First-principles data

Calculations on tetragonal spinel LiZnNbO4 with r²SCAN yield a magnitude of the Zn quadrupole coupling constant of 2.51 MHz, a highest Zn NQR frequency of 0.728 MHz, an electric field gradient V_zz at Nb of -3.10 ×10²¹ V/m², an asymmetry parameter η of the Nb EFG tensor of 0.79, a magnitude of the Nb quadrupole coupling constant of 24.0 MHz and a highest Nb NQR frequency of 3.79 MHz.
Calculations on Hf6ZrAl in Amm2 with r²SCAN yield a DOS at E_F of 0.90 per eV per atom.